formula	symmetry	method	remark	K/μ	longitudinal sound velocity [km s⁻¹]	transverse sound velocity [km s⁻¹]	average sound speed v$_{avg}$ [km s⁻¹]	Debye characteristic temperature [K]	κ$_{L}$,min [W m⁻¹ K⁻¹]
La1 Pd1 Sb3	Pbcm, No. 57	r2SCAN+rVV10	metallic, and in good metals electrons carry most of the heat	2.01	4.00	2.19	2.44	245	0.53